{"compound": "Si₄O₅N₂ glass", "system": "one H2O molecule", "method": "transition-state theory on rev-vdW-DF2 on r²SCAN+rVV10 geometries", "remark": "not checked against measurements; a learned potential made the glass; for the intact gas, which may also react with the glass; uncertain by an order of magnitude or more; a real film may be far more permeable; in some cells a lower path may be missing, or the top is approximate, as no saddle converged", "decadic logarithm of the gas permeability coefficient in mol/(m s Pa), low-concentration limit, 200 °C, median of 5 model cells": -24.6, "decadic logarithm of the gas permeability coefficient in mol/(m s Pa), low-concentration limit, 400 °C, median of 5 model cells": -21.8, "decadic logarithm of the gas permeability coefficient in mol/(m s Pa), low-concentration limit, 900 °C, median of 5 model cells": -18.9}
{"compound": "GaN:Zn,Ti (8.33 and 8.33 cat%, respectively), layered hexagonal structure with the layers fixed flat", "system": "stress-free, one quasi-random Ga40Zn4Ti4N48 cell", "method": "DFT-PBEsol", "remark": "not checked against measurements", "energy difference from the wurtzite phase, E − E_wurtzite [meV per formula unit]": 352.9}
{"compound": "bare W(110) surface", "system": "ordered monolayer of the phosphonic acid C8H19O3P (R-PO(OH)2 → RPO3* + H2, R = octyl), 4.04 molecules per nm², 2 per cell", "method": "rev-vdW-DF2", "remark": "this kind of calculation missed its lab check; such tilts were far too large", "average tilt of the tails away from the perpendicular to the surface [degrees]": 42}
{"compound": "diamond cubic Si", "system": "substitutional Al impurity complexed with a Ni interstitial (Al(Si)–Niᵢ), charge 0, spin 1/2, about Cs symmetry, nucleus: Si with 4 Si at 2.34 to 2.36 Å, 4.48 Å from the atom with the most spin, mean of 2 alike", "method": "DFT-HSE06", "net unpaired spin inside the atomic Voronoi polyhedron [electrons]": 0.016, "atomic s spin population ρs (PAW sphere) [electrons]": 0.001, "integrated p spin density inside the atomic PAW sphere [electrons]": 0.004, "d-projected spin magnetization within the atom's PAW sphere [electrons]": 0.002}